{"formula": "wurtzite gallium nitride", "sg": "P63mc", "case": "Ti interstitial, charge +2, spin 1, about C3v symmetry, nucleus: Ga with 4 N at 1.82 to 2.12 Å and 1 Ti at 2.34 Å, 2.34 Å from the atom with the most spin, mean of 3 alike", "xc": "DD-PBE0 on HSE06 geometries", "⁶⁹Ga quadrupole coupling constant [MHz]": -63.9, "site spin magnetisation (Voronoi-cell integration) [electrons]": 0.041}
{"formula": "adsorbed OSiO on Al-terminated Al3Ti(110)", "xc": "optB88-vdW//rev-vdW-DF2", "remark": "the same calculation in rev-vdW-DF2 missed its lab check; the surface itself rearranges", "reaction energy to form it from the gases H2O, SiH4 and H2 [eV]": -3.18}
{"formula": "organosilicate glass (SiCOH) with two methyl groups to three Si (modelled as Si27C18O45H54)", "case": "reaction Si-O + H2 → Si-H + H-O of one molecule with one Si-O bond, at one 1.63 Å bond picked for a low transition state, with the attacked Si bonded to 3 O and 1 C, and the leaving O to 2 Si at an angle of 134° to the bond", "xc": "r2SCAN+rVV10", "remark": "this method missed its lab check on reaction energies; the glass is a bond-switching model", "ΔE_rxn (vs. free molecule + empty glass, negative = favourable) [eV]": 1.21}
{"formula": "an O vacancy with added 2 F near the interface of amorphous HfO2 on amorphous InGa3Zn2O8", "case": "2.0 Å into the amorphous HfO2 from interface 1", "xc": "HISS", "remark": "one site in one model; a metastable level in HSE06; the same calculation in HSE06 missed its lab check", "(+1/0) charge transition level above the VBM of amorphous InGa3Zn2O8 [eV]": 1.87}
{"formula": "Ga+Ta co-substituted Hf0.5Zr0.5O2 with the tetragonal P42/nmc structure (cation-site fractions: 3.12% Ga, 3.12% Ta)", "case": "zero pressure, one Hf15Zr15GaTaO64 SQS", "xc": "hybrid DFT (HSE06)", "remark": "not checked against measurements", "calculated VBM–CBM gap (counting any defect levels) [eV]": 5.65}
{"formula": "B-niobium pentoxide", "case": "F atom occupying an O lattice site, Wyckoff position 8f, coordinated by 2 Nb at 1.94 Å on average", "xc": "hybrid DFT (HSE06)", "F–Nb nearest-neighbour bond length for charge +1 [angstrom]": 1.98, "F displacement from the ideal lattice site, charge state +1 [angstrom]": 0.07, "F–Nb nearest-neighbour bond length for charge 0 [angstrom]": 2.05, "F displacement from the ideal lattice site, charge state 0 [angstrom]": 0.12}
{"formula": "reactant complex of the gas-phase reaction Al(CH3CH(CH3)O)(CH3)2 + HOSiH2OSiH2OH → Al(OSiH2OSiH2OH)(CH3CH(CH3)O)(CH3) + CH4", "case": "singlet; second reactant: a molecular model of a pair of neighbouring silanols; surface modeled: silica", "xc": "ωB97M-V//ωB97X-D3(BJ)", "remark": "not checked against measurements", "298 K enthalpy referenced to the isolated reactants [kJ mol⁻¹]": -121.4}
{"formula": "bare W(110) slab", "case": "surface W atom (bonded to H and 10 W, and to C of the adsorbate; level with the adsorbate-free surface's top heavy atom; one of 3 alike) beside reacted Ti(NMe2)4 (split into C8H23N4Ti (on W) and H (on W)), adsorbed at an areal density of 0.88/nm²", "xc": "r2SCAN+rVV10", "remark": "other products may be lower", "length of the W–H bond [angstrom]": 2.15, "shortest W-W bond distance [angstrom]": 2.67, "maximum W–W bond length [angstrom]": 3.16, "distance from surface W to the bonded C atom of the adsorbate [angstrom]": 2.40}
{"formula": "the reaction MoOCl4* → MoOCl3* + Cl* on Mo(110) precovered with 7.1 CH3 per nm²", "case": "1.12 nm² cell", "xc": "harmonic transition-state theory on rev-vdW-DF2", "remark": "this method missed its lab check on clean surfaces' barriers; the barrier may be too high, as the path starts above the reactants' lowest state; the layer rearranges into a higher form than its reference, and a lower one may exist; may be too fast, as any rise to the separated fragments isn't counted", "log₁₀ of the reaction probability per gas-surface collision at 300 °C, without blocking by the layer": 0.0}
{"formula": "uncharged aqueous species [Sb(C6H6O7)(OH)]", "case": "distorted seesaw, singlet, ligand bound by 1 alcohol O and 2 carboxyl O, protonated at carboxyl O ×2; ligand, in any protonation state: citrate", "xc": "B3LYP-D4/C-PCM with no outer waters", "harmonic wavenumber of the highest-frequency mode [cm⁻¹]": 3691}
{"formula": "CoCl2(10-14) slab", "case": "reaction Co* + 2 Cl* + CH4(g) → Co vacancy + CoCl(CH3)(g) + HCl(g) at a top Co atom (originally bonded to 5 Cl), 1.49 nm² surface cell", "xc": "HSE06-D3(BJ)//r2SCAN+rVV10", "remark": "r2SCAN+rVV10 missed its lab check on which materials etch", "overall energy of reaction per atom etched [eV]": 4.94}
{"formula": "amorphous InGaZnO4 (cooled at 3 K/ps)", "case": "Zn atom (bonded to 4 O at 1.97 to 2.07 Å), defect-free, quenched sample 8", "xc": "HSE06 on r2SCAN geometries", "remark": "such values missed their lab check; a learned potential made the glass", "⁶⁷Zn quadrupolar coupling constant C_Q [MHz]": 25.0}
{"formula": "pair of neutral Li and Se atoms in vacuum", "case": "lowest state found, head-on (180° c.m. scattering), c.m. energies", "xc": "scalar-relativistic ωB97M-V", "remark": "not checked against measurements", "r_min at 1000 eV [angstrom]": 0.2794, "r_min at 3000 eV [angstrom]": 0.1656}
{"formula": "aqueous-phase, H2PO4⁻-mediated Si–N hydrolysis of the SiN_x cluster model Si(NH2)3-N(SiH3)2", "case": "associative attack at 1 molar etchant, with 3 more water molecules included explicitly", "xc": "LC-ωPBE-D3(BJ)/SMD//B3LYP-D4", "remark": "this method missed its lab check", "free energy of the Si–N bond-breaking transition state TS4 relative to the isolated reactants at 25 °C [kJ mol⁻¹]": 18.3, "G(product complex) − G(separated reactants) at 25 °C [kJ mol⁻¹]": -73.4}
{"formula": "hydrogen-passivated silicon (110) surface outside the reaction site", "case": "reaction AsH3(g) → AsH2* + H* (dissociative adsorption) at two bonded surface atoms (bare Ge and bare Ge), 1.25 nm² surface cell", "xc": "r2SCAN+rVV10", "transition-state interatomic distance of the As–Ge bond made in the reaction [angstrom]": 2.46, "transition-state interatomic distance of the H–Ge bond made in the reaction [angstrom]": 2.02, "d(As–H) at the TS (bond cleaved) [angstrom]": 1.71, "lower bound on the imaginary frequency of the transition state [cm⁻¹]": 839}
{"formula": "amorphous SiO2 with 4.1 OH per nm²", "case": "reaction O-[C3H9Si]* + SiH(NMe2)3 → O-SiH(NMe2)2* + [C3H9Si]NMe2 (SiH(NMe2)3 = tris(dimethylamino)silane) at a full inhibitor layer of (dimethylamino)trimethylsilane (bound by SiMe3(NMe2) + H* → SiC3H9* + C2H7N; 2.8 per nm²), less one molecule per cell,, 1.45 nm² cell, gas at 10 Pa", "xc": "transition-state theory on HSE06-D3(BJ)//r2SCAN+rVV10", "remark": "not checked against measurements; one patch of a glass that a learned potential made; the slab has a lower form; with estimated vibrations", "log10 of the rate constant from the adsorbed state in s⁻¹ at 250 °C": -13.8}
{"formula": "amorphous 1:1:4 indium-gallium-zinc oxide", "case": "O atom (bonded to 1 In, 1 Ga and 2 Zn; 2.99 Å from the defect) at an O vacancy holding one H (charge -1; as H on metal; the missing O was bonded to 1 In, 1 Ga and 1 Zn; nearest metals Ga at 2.0 Å, In at 2.1 Å, Zn at 2.4 Å, In at 3.2 Å and Zn at 3.5 Å)", "xc": "HSE06 on r2SCAN geometries", "remark": "such values missed their lab check; a learned potential made the glass; it may ionize in a larger cell; metals trap two of the electrons, and in HSE06 such forms are almost never as stable as charge +1", "¹⁷O quadrupolar coupling constant C_Q [MHz]": -1.98}
{"formula": "theta-CuAl2", "sg": "I4/mcm", "xc": "RPBE + Boltzmann transport", "remark": "the same calculation in r2SCAN missed its lab check", "ρph along the a axis at 295 K [μΩ·cm]": 5.68, "ρph along the c axis at 295 K [μΩ·cm]": 5.32, "orientationally averaged phonon-limited resistivity at 295 K [μΩ·cm]": 5.55}
{"formula": "H interstitial near where Al2O3 meets the (0001) face of Al0.25Ga0.75N", "case": "Ga-face (0001) Al0.25Ga0.75N against a-Al2O3, interface 1, 5.0 Å into the amorphous side, neighbours 1 O (charge +1) or 2 Al (charge -1)", "xc": "HISS", "remark": "one site in one model; a metastable level in HSE06; the H stays a proton, with its electrons on the stack's own atoms; its depth differs with its charge; the same calculation in HSE06 missed its lab check", "Et − Ev (0/-1), Al0.25Ga0.75N [eV]": 1.85}
{"formula": "antipolar Pbca phase of HfO2 with La and W substituted on 12.5% and 6.25% of the cation sites, respectively", "case": "zero pressure, one Hf26La4W2O64 SQS", "xc": "r2SCAN+rVV10", "ECN of La": 6.9, "d_mean(La), bond length [angstrom]": 2.380, "ECN of Hf": 6.6, "d_mean(Hf), bond length [angstrom]": 2.137, "ECN of W": 5.9, "d_mean(W), bond length [angstrom]": 1.946}
{"formula": "diamond cubic silicon", "sg": "Fd-3m", "case": "F interstitial next to a substitutional As atom, charge +1, spin 1/2, about Cs symmetry, nucleus: Si with 1 F at 1.84 Å, 2 Si at 2.32 Å and 1 As at 2.40 Å, with the most spin", "xc": "PBEsol on HSE06 geometries", "remark": "this charge is never the stable one; probably depends on the cell's size", "site spin magnetisation (Voronoi-cell integration) [electrons]": 0.174}
{"formula": "gas-phase dissociative electron attachment e⁻ + GeMeEt → GeEt + CH3⁻", "xc": "CCSD(T)//ωB97X-D3(BJ)", "remark": "not checked against measurements", "0 K thermochemical threshold energy [eV]": 2.69}
{"formula": "gas-phase dissociative attachment (e + Sn(OH)2 → OH + Sn(OH)⁻)", "xc": "ωB97M-V//ωB97X-D3(BJ)", "remark": "not checked against measurements", "0 K thermochemical threshold energy [eV]": 3.29}
{"formula": "aqueous HF etch step on SiN_x (cage cluster Si4(NH)6, Si-N bond broken at corner SiH-NH, other corners H-passivated)", "case": "associative attack at 1 molar etchant, with 3 more water molecules included explicitly", "xc": "PBE0-D3(BJ)/SMD//B3LYP-D4", "remark": "this method missed its lab check; in ωB97M-V/SMD it lies below a neighboring minimum, so is no barrier from that side", "ΔG(isolated reactants → transition state 2) for cleavage of the Si–N bond at 25 °C [kJ mol⁻¹]": -50.7}